{"formula": "WMoCr", "sg": "P4/nmm", "case": "(100) surface, 4.6 Å film", "xc": "HSE12s+SOC", "remark": "doubtful", "DOS within ~0.2 eV of EF [states/eV per atom]": 0.840}
{"formula": "Ir3Co", "case": "(100) film, ≈8 Å thick, Co → Fe substitution at the outermost Co sites", "xc": "PBEsol", "DOS within ~0.2 eV of EF [states/eV per atom]": 1.320, "maximum spin magnetic moment on a single atom [μB]": 2.885}
{"formula": "orthorhombic TaSn2(100) surface", "sg": "#70", "case": "film 8.4 angstroms in thickness", "xc": "r2SCAN+D3(BJ)-ATM", "DOS within ~0.2 eV of EF [states/eV per atom]": 0.595}
{"formula": "Fe5Ni", "sg": "C2/m", "case": "(010) surface, 14.6 Å film", "xc": "PBEsol", "remark": "not the ground state; doubtful", "DOS within ~0.2 eV of EF [states/eV per atom]": 1.396, "spin polarization ratio near the Fermi energy [%]": -8.63, "maximum spin magnetic moment on a single atom [μB]": 2.870}